Computed values

Crystal	System	Theory	Remark	Result
an isolated pair of neutral Li and Xe atoms	lowest electronic state found, relative to the separate atoms	scalar-relativistic CCSD(T)	not checked against measurements	interaction energy at a separation of 2.8 Å 0.174 eV; interaction energy at a separation of 3 Å 0.121 eV; interaction energy at a separation of 3.25 Å 0.080 eV; interaction energy at a separation of 3.5 Å 0.050 eV
the gas-phase dissociative ionization e⁻ + C2HCl3 → CCl2 + CHCl⁺ + 2 e⁻	parent molecule: trichloroethylene	r²SCAN-D4//ωB97X-D3(BJ)	-	thermodynamic threshold energy at 0 K 14.78 eV